{"compound": "the gas-phase dissociative electron attachment e⁻ + WCp2 → WCp⁻ + Cp", "method": "r2SCAN-D4//ωB97X-D3(BJ)", "remark": "not checked against measurements; a ground state's spin is unsure", "thermochemical threshold energy at 0 K [eV]": 4.91}
{"compound": "amorphous In-Zn oxide (In:Zn = 1:3)", "system": "O atom (bonded to 4 Zn at 1.92 to 1.97 Å), defect-free, quenched sample 3", "method": "r2SCAN with semicore states", "remark": "such values missed their lab check; a learned potential made the glass", "quadrupole coupling C_Q of ¹⁷O [MHz]": 1.25}
{"compound": "conversion of adsorbed ethylcyclopentadiene to surface-bound ethylcyclopentadienyl and atomic hydrogen on Ni(111)", "system": "EtCpH: 1-ethylcyclopentadiene", "method": "harmonic transition-state theory on optB88-vdW//rev-vdW-DF2", "remark": "the same calculation in rev-vdW-DF2 missed its lab check on barriers", "log10 of the forward rate constant in s⁻¹ (200 °C)": 10.3, "log10 of the forward rate constant in s⁻¹ (300 °C)": 10.8, "log10 of the forward rate constant in s⁻¹ (400 °C)": 11.2, "log10 of the backward rate constant in s⁻¹ (300 °C, per site at unit coverages)": 4.9, "log10 of the reaction probability per collision from the gas (300 °C)": 0.0}
{"compound": "amorphous oxide with a metal composition of In:Ga:Zn = 3:1:2", "system": "O atom (bonded to 2 In and 1 Zn; to 2 In and 2 Zn without the defect; 2.21 Å from the defect) at interstitial H (charge +1; as a hydroxyl; nearest metals Zn at 2.3 Å, Zn at 2.5 Å, Zn at 2.5 Å, In at 2.6 Å and In at 2.7 Å)", "method": "HSE06 on r2SCAN geometries", "remark": "such values missed their lab check; a learned potential made the glass", "quadrupole coupling C_Q of ¹⁷O [MHz]": 4.36}
{"compound": "hydroxylated hexagonal La2O3(0001) (10.0 OH/nm²)", "system": "surface O atom (bonded to 6 La; 3.2 Å below the surface's top heavy atom; one of 2 alike)", "method": "r2SCAN+rVV10", "remark": "one of several forms of this termination; the surface is metastable, as it has a lower form", "shortest bond length O-La [Å]": 2.44, "longest bond length O-La [Å]": 2.93}
{"compound": "gaseous RhCp(CNMe)", "system": "name: (cyclopentadienyl)(methyl isocyanide)rhodium", "method": "B2GP-PLYP-D3(BJ)//ωB97X-D3(BJ)", "remark": "the singlet is spin-contaminated, so the true gap may differ much; a ground state's spin is unsure", "electronic energy of the singlet relative to the triplet [eV]": 0.00}
{"compound": "single Rh atom on free-standing ML 1H-WS2 with a pair of nearest-neighbour vacant S columns", "system": "in its adsorbed configuration", "method": "r2SCAN+rVV10", "Bader charge of Rh [e]": -0.15, "Hirshfeld moment of Rh [μB]": 0.76, "net spin moment [μB]": 1, "shortest Rh-W distance [Å]": 2.49}
{"compound": "stack of C11b MoSi2(110) (bottom), 11 atomic layers of Ta-terminated rocksalt TaN(111) (middle) and C11b MoSi2(110) (top)", "system": "films in order from the bottom, supercell of 3/7/3 surface cells, strained ≤ 3.3% to match, close-packed rows of each film at 19° then 19° to those of the film below", "method": "r²SCAN", "remark": "an idealized interface; a lower structure may exist", "interlayer spacing (between the lower MoSi2 and the TaN) [Å]": 2.33, "shortest Si-N distance (between the lower MoSi2 and the TaN) [Å]": 3.66, "shortest Si-Ta distance (between the lower MoSi2 and the TaN) [Å]": 2.48, "shortest Mo-N distance (between the lower MoSi2 and the TaN) [Å]": 3.73, "shortest Mo-Ta distance (between the lower MoSi2 and the TaN) [Å]": 2.66}
{"compound": "V_O defect in the interface region of GeO2 on Ge(001)", "system": "2-coordinated site (all Ge) in amorphous GeO2, 3.5 Å away from interface 2", "method": "HSE06", "remark": "one site in one model; one charge is only metastable; this method missed its lab check", "transition level above valence band of amorphous GeO2 (+2/0) [eV]": 2.58, "transition level below conduction band of amorphous GeO2 (+2/0) [eV]": 2.61, "transition level above valence band of Ge (+1/0) [eV]": -0.97, "transition level below conduction band of Ge (+1/0) [eV]": 1.63, "transition level above valence band of amorphous GeO2 (+1/0) [eV]": 2.30, "transition level below conduction band of amorphous GeO2 (+1/0) [eV]": 2.88}
{"compound": "monoclinic hafnium oxide", "space_group": "P2_1/c, No. 14", "system": "V_O defect, 4-coordinate O site, mean O–Hf bond length 2.20 Å, spin-only moments 1 μB (charge +1) and 0 μB (charge 0), charge +1 in a higher-lying local minimum", "method": "HISS + one-dimensional multiphonon theory with HSE06 coupling", "remark": "other routes probably dominate; such values missed their lab check badly, and real capture can be far faster", "direct multiphonon capture cross-section at 300 K (electron capture at charge +1) [cm²]": 1.3e-17}
{"compound": "bare Ir(111) surface", "system": "ordered monolayer of the phosphonic acid C8H19O3P (R-PO(OH)2 → RPO3H* + ½ H2, R = octyl), areal density 4.49 nm⁻², 2-molecule supercell", "method": "optB88-vdW on rev-vdW-DF2 geometries", "remark": "not checked against measurements; noisy by about 0.05 eV", "work function of the uncoated surface [eV]": 5.77}
{"compound": "the 180° domain wall on (100) in polar orthorhombic (Pca21) Hf0.5Zr0.5O2", "system": "with the tetragonal pattern kept and the polar layers shifted by half a cell, cations ordered in planes that alternate along c", "method": "r2SCAN+rVV10", "mean bond length of Hf (inside a domain) [Å]": 2.144, "mean bond length of Zr (inside a domain) [Å]": 2.160, "mean bond length of Hf (at the wall) [Å]": 2.155, "mean bond length of Zr (at the wall) [Å]": 2.170, "mean bond length of Hf (at the moving wall's transition state) [Å]": 2.130, "mean bond length of Zr (at the moving wall's transition state) [Å]": 2.167}
{"compound": "SiO2(101) surface in the α-cristobalite phase with a silanol number of 4.9 OH/nm² (single silanols)", "system": "etch step (*O)HfF3 + HF(g) + H2O(g) → *OH + HfF4(g) + H2O(g) (HF breaking the last Hf-O back bond, with H2O as the proton's relay; once the site has reacted with 2 HF; Hf in place of the reacting Si atom; the site also has a dative bond to *OH), periodic slab with a lateral area of 1.63 nm²", "method": "HSE06-D3(BJ)//r2SCAN+rVV10", "remark": "r2SCAN+rVV10 missed its lab check on barriers; a barrierless path may exist; a higher saddle may lie on the way; the reference surface relaxed to a lower form; the saddle covers only a later part of the step; the saddle covers only part of the step", "reverse barrier (from an intermediate) [eV]": 0.50}
{"compound": "conversion of adsorbed CH3CCHCCH and adsorbed oxygen into adsorbed CH2CCHCCH and adsorbed OH on Mo(321)", "method": "harmonic transition-state theory on optB88-vdW//rev-vdW-DF2", "remark": "the same calculation in rev-vdW-DF2 missed its lab check on barriers", "log10 of the forward rate constant in s⁻¹ (200 °C, per site at unit coverages)": -4.5, "log10 of the forward rate constant in s⁻¹ (300 °C, per site at unit coverages)": -1.6, "log10 of the forward rate constant in s⁻¹ (400 °C, per site at unit coverages)": 0.5, "log10 of the backward rate constant in s⁻¹ (300 °C, per site at unit coverages)": 3.5}
{"compound": "intermediate of the proton-transfer (protolysis) reaction RhCl(PF3)2 + N2H4 → Rh(NH2NH)(PF3)2 + HCl in the gas phase", "system": "S = 0, reacting bonds present: only the original H-N and the newly formed Rh-N", "method": "ωB97M-V//ωB97X-D3(BJ)", "remark": "not checked against measurements", "enthalpy at 298 K relative to the separated reactants [kJ/mol]": -53.0}
{"compound": "SiH3(NiPr2)/fluorinated w-ZnO(10-10) (11.9 F nm⁻²)", "system": "associative (non-dissociative) adsorption at 0.75 nm⁻²", "method": "r2SCAN+rVV10", "remark": "the surface is metastable, as it has a lower form; a bond of the surface opens", "net Bader charge on the adsorbate [e]": 0.22, "vacuum level shift on adsorption [eV]": -1.62}
{"compound": "zirconium", "space_group": "P6_3/mmc, No. 194", "system": "vacancy-assisted Mo migration, replacing zirconium, with a zirconium-site vacancy as its partner", "method": "PBEsol on r2SCAN geometries", "remark": "not checked against measurements; a lower path may be missing", "migration barrier (within the (001) plane) [eV]": 0.63, "upper bound on the migration barrier (in all three dimensions) [eV]": 0.77, "top of the highest hop in which the guest moves (above the lowest guest-vacancy pair) [eV]": 0.63}
{"compound": "AlN(0001), with NH2 on three in four of the top Al atoms and NH3 on the rest", "system": "reaction NH2* + AcOH → OAc* + NH3 (AcOH = acetic acid), 1.00 nm² cell", "method": "r2SCAN+rVV10", "remark": "the polar slab has an unscreened field", "length of the new Al-O bond in the product [Å]": 1.84}
{"compound": "clean Rh(111) surface", "system": "Si atom (in CH3Cl2Si; bonded to C and 2 Cl, and to Rh of the surface) of reacted SiMeCl3 (split into CH3Cl2Si (on Rh) and Cl (on Rh)), coverage 1.01 × 10¹⁴ cm⁻²", "method": "r2SCAN ΔSCF on r2SCAN+rVV10 geometries", "remark": "its lab check passed, but had no case like this; other products may be lower", "core-level Si 2p3/2 binding energy (from the Fermi level, calibrated to one measured line) [eV]": 100.89}
{"compound": "ZB indium phosphide", "system": "H_i-V_In complex, charge -2, C3v symmetry, local vibrational mode: the highest of 3, mainly a stretch of P-H", "method": "r²SCAN", "isotope shift of the harmonic wavenumber (D in place of the defect's H) [cm-1]": -664.0, "harmonic H/D wavenumber ratio (D in place of the defect's H)": 1.392}
{"compound": "rhodium aluminide", "space_group": "Pm-3m, No. 221", "system": "free-standing 0.58 nm diameter [100] nanowire, 6 atoms/cell, cell formula Al3Rh3", "method": "r²SCAN", "remark": "this method missed its lab check on elements' work functions", "work function [eV]": 4.01}
{"compound": "amorphous oxide with a metal composition of In:Ga:Zn = 2:1:3", "system": "O atom (bonded to 1 In and 4 Zn; to 1 In and 3 Zn without the defect; 3.31 Å from the defect) at an O vacancy holding one H (charge -1; as H on metal; the missing O was bonded to 1 In and 2 Zn; nearest metals Zn at 1.9 Å, Zn at 2.2 Å, In at 2.4 Å, In at 2.8 Å and Zn at 3.1 Å)", "method": "HSE06 on r2SCAN geometries", "remark": "such values missed their lab check; a learned potential made the glass; it may ionize in a larger cell; metals trap two of the electrons, and in HSE06 such forms are almost never as stable as charge +1", "quadrupole coupling C_Q of ¹⁷O [MHz]": -1.93}
{"compound": "Ag atom adsorbed on the surface of a freestanding 1T-SnS2 monolayer", "method": "HSE06", "remark": "such values missed their lab check", "transition level above valence band (0/-1) [eV]": 2.56, "transition level below conduction band (0/-1) [eV]": -0.04, "transition level relative to the vacuum level (0/-1) [eV]": -4.88}
{"compound": "diamond cubic Si", "space_group": "Fd-3m", "system": "Te on Si's site next to interstitial Cl, charge +1, C1 but nearly Cs symmetry, local vibrational mode: the only one, mainly a stretch of Si-Cl", "method": "r²SCAN", "remark": "may depend on the cell's size and k-points", "share of the mode's kinetic energy (on a Si 2.07 Å from the defect's Cl)": 0.38, "share of the mode's kinetic energy (on the defect's Cl)": 0.29, "share of the mode's kinetic energy (on a nearby Si)": 0.14, "angle of the motion from a ⟨111⟩ direction (for the defect's Cl) [degrees]": 11}
{"compound": "bare W(110)", "system": "reaction HBpin → C6H12BO2* + H* (by C-H scission; HBpin = pinacolborane), 1.13 nm² cell, gas at 10 Pa", "method": "transition-state theory on optB88-vdW//r2SCAN+rVV10", "remark": "r2SCAN+rVV10 missed its lab check on sticking probabilities; with estimated vibrations", "log10 of the rate constant of the reaction from the adsorbed state in s⁻¹ (250 °C)": 7.6}
{"compound": "NiCl2(10-14)", "system": "reaction Ni(CO)2* + 2 Cl* → Ni vacancy + NiCl2(CO)2(g) at a top Ni atom (originally bonded to 5 Cl), 1.44 nm² cell", "method": "ωB97M-V//r2SCAN+rVV10", "remark": "not checked against measurements", "desorption energy of the etch product [eV]": 2.40}
{"compound": "InGaZnO4 in the amorphous phase", "system": "O atom (bonded to 1 In, 1 Ga and 2 Zn; 3.40 Å from the defect) at an O vacancy holding one H (charge +1; as H on metal; the missing O was bonded to 2 In and 2 Zn; nearest metals In at 2.0 Å, Zn at 2.2 Å, Zn at 2.2 Å, In at 2.6 Å and Zn at 3.2 Å)", "method": "LAK on r2SCAN geometries", "remark": "such values missed their lab check; a learned potential made the glass", "quadrupole coupling C_Q of ¹⁷O [MHz]": -3.00}
{"compound": "polar orthorhombic HfO2 (space group 29) with a cation-site Si fraction of 6.25%", "system": "(001)-oriented film at +1% epitaxial strain, biaxial, one Hf30Si2O64 special quasirandom structure, uniform switching through the t-phase", "method": "r2SCAN+rVV10", "remark": "the polar phase is strongly distorted; the tetragonal structure is distorted", "mean travel of the anions relative to the cations [Å]": 0.398, "effective charge of an anion over its travel [e]": -1.88}
{"compound": "one Hf atom filling a single Sc vacancy 2.6 Å beneath the Al/Sc-terminated (111) facet of Al3Sc", "method": "BEEF-vdW on rescaled rev-vdW-DF2 geometries", "remark": "the same calculation in rev-vdW-DF2 missed its lab check on pure metals", "substitution energy (Hf taken from solid Hf, Sc returned to solid Sc) [eV]": 0.13, "segregation energy (from the like site 4.9 Å deep, negative if this site is favored) [eV]": -0.01}
{"compound": "the gas-phase dissociative ionization e⁻ + Ti(allyl)Cl3 → Ti(allyl)Cl2⁺ + Cl + 2 e⁻", "method": "PBE0-D3(BJ)//ωB97X-D3(BJ)", "remark": "not checked against measurements", "thermochemical threshold energy at 0 K [eV]": 11.08}
{"compound": "the gas-phase dissociative ionization e⁻ + HSO2 → SO2 + H⁺ + 2 e⁻", "method": "B2GP-PLYP-D3(BJ)//ωB97X-D3(BJ)", "remark": "not checked against measurements", "thermochemical threshold energy at 0 K [eV]": 14.28}
{"compound": "Ta3Be2", "space_group": "P4/mbm, No. 127", "system": "(100) surface orientation, [001] transport direction, no grain boundaries, purely diffuse surface scattering", "method": "r2SCAN + a Boltzmann size-effect model", "remark": "not checked against measurements; its bulk resistivity comes from a calculation that missed its lab check; the phonons aren't converged", "square-wire resistivity at 295 K (5 nm wide) [μΩ cm]": 31.2, "square-wire resistivity at 295 K (10 nm wide) [μΩ cm]": 26.2, "square-wire resistivity at 295 K (20 nm wide) [μΩ cm]": 23.7}